rubidium diuranate (Rb₂U₂O₇) (space group #12) was studied in DFT-r2SCAN, where its total magnetic moment per atom equals 0.00 μB per atom.
Within DFT-PBE, cubic Cs₂NaAlF₆ (space group #225) is found to have a calculated Eg of 6.69 eV.
Within DFT-r2SCAN, RuVO₄ (space group #9) is found to have a formation energy of -1.91 eV atom⁻¹.
Within r²SCAN+U+rVV10, Rb₂LiMoCl₆ (space group #166) is found to have a formation energy of -1.90 eV atom⁻¹.
Within DFT-HSE06, lithium metaarsenite (LiAsO₂) (space group #29) is found to have a calculated Eg of 5.17 eV.
Within DFT-PBE, Ti₄Nb₃Sn (space group #229) is found to have a mean atomic volume of 17.8 Å3/atom.
Cs₃Sn₂I₉ (space group #156) was studied in r²SCAN+rVV10, where its formation energy equals -1.07 eV atom⁻¹.
Li₁₄Al₂Si₃ (space group #166) was studied in DFT-PBE, where its total magnetic moment per atom equals 0.00 μB per atom.
TiBeAs (space group #129) was studied in DFT-r2SCAN, where its formation energy equals -0.42 eV atom⁻¹.
SrCr₃O₄ (space group #223) was studied in r²SCAN+U, where its largest atomic magnetic moment equals 2.91 μB and its spontaneous magnetization equals 0.00 T.
KZrSe₂ (space group #166) was studied in r²SCAN+rVV10, where its mean atomic volume equals 25.1 Å3/atom.
Within DFT-PBE, La₃Mg₄Ag₂ (space group #174) is found to have a calculated density of 4.90 g/cm³, a crystal binding energy relative to isolated atoms of 2.83 eV atom⁻¹ and a total DOS at the Fermi energy of 1.22 per eV per atom.
thallium hexachloroplatinate (Tl₂PtCl₆) (space group #225) was studied in DFT-PBE, where its formation energy equals -0.83 eV atom⁻¹.
Within DFT-r2SCAN, EuHfO₃ (space group #167) is found to have a calculated density of 9.25 g/cm³, an energy above the lowest-energy combination of other phases of 9 meV per atom and a crystal binding energy relative to isolated atoms of 7.02 eV atom⁻¹.
Cs3Zn4Sb5O18 (space group C2/m) was studied in DFT-HSE06, where its calculated Eg (direct) equals 2.17 eV.
Fe₂O(PO₄) (space group #109) (transition: Néel) was studied in r²SCAN+U fit to orders, Monte Carlo, where its T_N (fit to magnetic configurations) equals 271 K. Measurements on Fe2O(PO4) (α, Pnma) find a Néel temperature of 218 K (magnetic measurements).
CuCrSe2 (space group R3m) was studied in DFT-PBE, where its total magnetic moment per atom equals 0.00 μB per atom.
boron monoselenide (BSe) (space group #194) was studied in DFT-r2SCAN, where its mean atomic volume equals 17.1 Å3/atom.
Rb₂O₃(ClO₄) (space group #44) was studied in DFT-r2SCAN (remark: the magnetic order is undecided), where its total magnetic moment per atom equals 0.10 μB per atom.
vanadyl arsenate (VO(AsO₄)) (space group #9) (element: Li) was studied in r²SCAN+U, where its mean binding energy of lithium in the interstices equals 3.88 eV atom⁻¹, its average Li intercalation voltage equals 3.88 V, its volume expansion upon Li insertion equals -3.4 %, its moles of Li atoms taken up per mole of host formula units equals 1 and its decomposition energy after filling with lithium (negative if stable) equals -15 meV per atom.
Within DFT-r2SCAN, Ag2AlCrO4 (space group R-3m) is found to have an E_AFM − EFM at the same geometry of -43.2 meV per magnetic atom, a change in the magnetic energy difference (antiparallel minus parallel) per 1% volume increase of 5.81 meV per magnetic atom, a relative volume difference between parallel and antiparallel spin alignments (parallel minus antiparallel) of 0.60 %, a moment magnitude with parallel spin alignment relative to that with antiparallel alignment of 1.02, a relative decrease in the AFM stabilization energy for a 1% volume expansion of 13.5 % and an energy difference EFM − E_AFM at the same geometry of 43 meV per magnetic atom.
CdI2-type manganese(II) iodide was studied in r²SCAN+U+rVV10, where its mean atomic volume equals 33.9 Å3/atom.
Within DFT-r2SCAN, titanium phosphide (TiP) (space group #194) is found to have an elastic shear modulus of 98.4 GPa and an elastic modulus (E) of 241 GPa.
LiBaBi (space group #189) was studied in r²SCAN+rVV10, where its mean atomic volume equals 33.4 Å3/atom.